Computed values

[PBEsol] FeB-type TiSi(1 0 0) slab (Pnma, No. 62), 12.9 Å thick film: mean NN distance = 2.447 angstrom, extent of the slab's atomic coordinates along the surface normal = 11.29 angstrom, separation of the closest pair of atoms = 2.364 angstrom
[r2SCAN] In₄AlSb₅(0 1 0) slab (Cm, No. 8), 6.9 Å thick film: mean NN distance = 2.769 angstrom, extent of the slab's atomic coordinates along the surface normal = 5.199 angstrom, separation of the closest pair of atoms = 2.650 angstrom
[PBE+D3(BJ)] As2S3 (P-1), sheet, 1 layer: mean NN distance = 2.289 angstrom, thickness between the outermost atoms = 2.572 angstrom, lattice parameter along the a axis = 5.883 angstrom, lattice constant b = 8.567 angstrom
[PBE] NiFe (R-3m), (11-20) surface, 5.0 Å film: mean NN distance = 2.430 angstrom, extent of the slab's atomic coordinates along the surface normal = 3.689 angstrom, separation of the closest pair of atoms = 2.406 angstrom